hydroxylated monoclinic HfO₂(001) surface bearing 7.6 bridging OH/nm², after 3.8 OH/nm² were substituted by Br, reaction OH(surface) + 1/2 Br2(g) → Br(surface) + 1/2 O2(g) + 1/2 H2(g), cell area 1.05 nm² by HSE06//r2SCAN+rVV10 (remark: not checked against measurements) => mean reaction energy between zero coverage and this coverage 2.08 eV